First-principles data

When VTaB (space group Pnma) is calculated with DFT (r2SCAN), the mean Bader basin volume (Ta) is 13.9 Å³, the mean Bader basin volume (V) is 10.1 Å³ and the mean Bader basin volume (B) is 11.9 Å³.
When MnSnO3 (space group Pnma) is calculated with r2SCAN+U, the field gradient Vzz (Mn) is -4.51 ×10²¹ V/m², the field gradient's asymmetry (Mn) is 0.07, the quadrupole coupling size (Mn) is 36.0 MHz, the highest NQR line (Mn) is 10.8 MHz, the field gradient Vzz (Sn) is 4.95 ×10²¹ V/m² and the field gradient's asymmetry (Sn) is 0.22.
We ran DFT (r2SCAN) on BiRhNa (space group P4/nmm) and found that its nearest neighbours (Rh–Bi) is 2.71 Å and its nearest neighbours (Na–Bi) is 3.16 Å.
When Pt3CaO4 (space group Pm-3n) is calculated with DFT (r2SCAN), the calculated band gap with spin-orbit coupling is 0.00 eV.
We ran DFT (r2SCAN) on Pb5Zr3Ti2O15 (space group R3m) and found that its mean electron mass is 5.10 m_e.
We ran r2SCAN+U+rVV10 on VTlCsCl6 (space group C2) and found that its effective density of valence states at 300 K is 1.4e+20 per cm³, its distance to the next valence band of its spin is 0.15 eV and its distance to the valence top of the other spin is 0.14 eV.
We ran DFT (r2SCAN) on VLaCa2N4 (space group Pmn21) and found that its volume is 16.6 Å³/atom.
We ran DFT (r2SCAN) on Bi3O3S (space group R-3) and found that its plasma frequency is 1.75 eV, its rms Fermi velocity is 3.03 ×10⁵ m/s, its resistivity times mean free path is 51.5 ×10⁻¹⁶ Ω m², its lowest plasma frequency is 1.56 eV, its highest plasma frequency is 1.84 eV and its resistivity times mean free path along best axis is 45.6 ×10⁻¹⁶ Ω m².
When IrVHf (space group Imma) is calculated with DFT (r2SCAN), the elastic constant (C44) is 105 GPa, the elastic constant (C55) is 91.3 GPa and the elastic constant (C66) is 79.3 GPa.
We ran DFT (r2SCAN) on Cr2Rh2C (space group R-3m) and found that its shear modulus is 145 GPa, its Young's modulus is 360 GPa, its Poisson ratio is 0.24, its density is 9.43 g/cm³, its hydrostatic bulk modulus is 233 GPa and its universal anisotropy index is 0.21.
We ran DFT (r2SCAN) on Er2Ni2In (space group P4/mbm) and found that its quadrupole coupling size (In) is 184 MHz and its highest NQR line (In) is 30.7 MHz.
We ran DFT (r2SCAN) on SrCu2In (space group R-3m) and found that its plasma frequency is 5.58 eV, its rms Fermi velocity is 7.35 ×10⁵ m/s, its resistivity times mean free path is 13.1 ×10⁻¹⁶ Ω m², its lowest plasma frequency is 2.65 eV, its highest plasma frequency is 6.57 eV and its resistivity times mean free path along best axis is 9.94 ×10⁻¹⁶ Ω m².
When CoCuLa2O6 (space group P21/c) is calculated with r2SCAN+U shifted to the HSE06 gap, the calculated onset above band gap is 0.55 eV, the onset of direct absorption at 10 per μm is 2.17 eV, the direct absorption at 589 nm is 0.69 per μm and the efficiency of an ideal solar cell 0.5 μm thick by direct absorption is 14.1 %.
We ran DFT (r2SCAN) on PdYLa (space group P21/c) and found that its plasma frequency is 1.85 eV, its rms Fermi velocity is 2.01 ×10⁵ m/s, its resistivity times mean free path is 31.7 ×10⁻¹⁶ Ω m², its lowest plasma frequency is 1.60 eV, its highest plasma frequency is 2.19 eV and its resistivity times mean free path along best axis is 23.5 ×10⁻¹⁶ Ω m².
When Sn2CuPdMg2Li2 (space group P-4m2) is calculated with DFT (r2SCAN), the permittivity at 633 nm (ε1) is 17 and the permittivity at 633 nm (ε2) is 6.1.
When Pd2LaP2 (space group I4/mmm) is calculated with DFT (r2SCAN), the mean Bader charge (La) is 1.62 e, the mean Bader charge (Pd) is -0.26 e and the mean Bader charge (P) is -0.55 e.